Computed values

compound  system  functional  remark  result
a-SiO2 (4.1 OH/nm²)  tricarbonyl(trimethylenemethane)ruthenium adsorbed on a full inhibitor layer of 1,3-diisopropylimidazol-2-ylidene (bound by IiPr + H* → C9H17N2*; 0.7 per nm²), 10 Pa gas pressure, 1.45 nm² cell  transition-state theory on optB88-vdW//r²SCAN+rVV10  not checked against measurements; one patch of a glass that a learned potential made; the slab has a lower form; with estimated vibrations  log10 of the equilibrium site occupancy (fraction of sites) by the intact molecule at 250 °C, neglecting reactions -6.0
clean Co(0001) surface  reaction Hf(MeCp)2Me2 → Hf(MeCp)Me2* + MeCp* (Hf(MeCp)2Me2 = dimethylbis(methylcyclopentadienyl)hafnium), lateral cell area: 1.47 nm²  r²SCAN+rVV10  this method missed its lab check on barriers; from a constrained structure, not a true saddle  reaction barrier from the adsorbed state 1.32 eV; ΔE‡ relative to the separated reactants -0.23 eV
Ru(0001) + (2×2)-O_hcp at θ = 1/4  bis(ethylcyclopentadienyl)ruthenium adsorbed on a full inhibitor layer of butanethiol (bound by BuSH → C4H9S* + ½ H2; 5.7 per nm²), less one molecule per cell,, lateral cell area: 1.76 nm²  transition-state theory on optB88-vdW//r²SCAN+rVV10  not checked against measurements; the reference layer relaxed to a lower form; with estimated vibrations  log10 of the molecular desorption rate constant in s⁻¹ at 150 °C 9.8; log10 of the molecular desorption rate constant in s⁻¹ at 250 °C 11.5; log10 of the molecular desorption rate constant in s⁻¹ at 350 °C 12.5
a-HfO2 (6.7 OH/nm²)  Si3H8 adsorbed, lateral cell area: 1.19 nm²  HSE06-D3(BJ)//r²SCAN+rVV10  not checked against measurements; one patch of a glass that a learned potential made  non-dissociative adsorption energy (negative if bound) -1.04 eV
NH2- and H-passivated Si(100)-(2×1) with one of each on every dimer and the NH2 groups lined up on a single side of the row  reaction Si-H* + MoCl5 → Si-Cl* + MoHCl4 at a full inhibitor layer of butanethiol (bound by BuSH + NH2* → C4H9S* + NH3; 3.4 per nm²), 10 Pa gas pressure, 1.18 nm² cell  transition-state theory on optB88-vdW//r²SCAN+rVV10  not checked against measurements; with estimated vibrations  EA (Arrhenius) for volatile product desorption at 400 °C 1.10 eV; log10[k_des(product) (s⁻¹)] at 400 °C 11.2
bare W(110)  reaction [C6H12BO2]* + MoCl5 → Cl* + [C6H12BO2]MoCl4* at a full inhibitor layer of pinacolborane (bound by HBpin → BC6H12O2* + ½ H2; 2.7 per nm²), 1.48 nm² cell  r²SCAN+rVV10  not checked against measurements; other bonds change too  reaction energy to the adsorbed products, relative to the separated reactants -4.78 eV
disordered RuO2/Ru(0001) with 3.8 OH nm⁻², a stand-in for ruthenium's native oxide  reaction O-H* + Hf(NMe2)4 → O-Hf(NMe2)3* + HNMe2 (Hf(NMe2)4 = tetrakis(dimethylamido)hafnium) at a full inhibitor layer of acetylacetone (enol) (bound by Hacac + OH* → C5H7O2* + H2O; 2.5 per nm²), less one molecule per cell,, lateral cell area: 1.57 nm²  rev-vdW-DF2//r²SCAN+rVV10  not checked against measurements; its electronic state is in doubt; one patch of a glass that a learned potential made; other bonds change too  reaction energy to the adsorbed products, relative to the separated reactants -2.27 eV; E(separated products) − E(separated reactants) -2.83 eV
clean Cu(111) surface  reaction C3H7O* → C3H6O + H* at a full inhibitor layer of isopropanol (bound by iPrOH → C3H7O* + ½ H2; 3.4 per nm²), lateral cell area: 1.48 nm²  transition-state theory on r²SCAN+rVV10  this method missed its lab check on layers' densities and losses  log10[k_des(product) (s⁻¹)] at 250 °C 11.3